{"compound": "WMo₂S₆", "space_group": "Cm", "method": "r²SCAN+D3(BJ)+SOC", "remark": "doubtful", "effective mass of electrons [m_e]": 0.59}
{"compound": "Li2BaSiSTe2Se", "space_group": "Cm", "method": "hybrid DFT (HSE06)", "effective mass of electrons [m_e]": 0.37}
{"compound": "Ca₂PbSnO₆", "space_group": "P2₁/c", "method": "r²SCAN+rVV10", "effective mass of electrons [m_e]": 0.47}
{"compound": "half-Heusler HfRhAs", "space_group": "F4̄3m", "method": "DFT-PBEsol", "effective mass of electrons [m_e]": 0.18}
{"compound": "Ga4SiGeSe2", "space_group": "I-4", "method": "vdW-DF3-opt1", "effective mass of electrons [m_e]": 0.04}
{"compound": "orthorhombic SnSe", "space_group": "Pnma", "system": "nanosheet, 3 layers", "method": "r²SCAN+rVV10", "effective mass of electrons [m_e]": 0.18}
{"compound": "MgZnGeO₄", "space_group": "Imma", "method": "vdW-DF-C09", "effective mass of electrons [m_e]": 0.26}
{"compound": "RbLiBr₂", "space_group": "P4/nmm", "method": "HISS", "effective mass of electrons [m_e]": 0.38}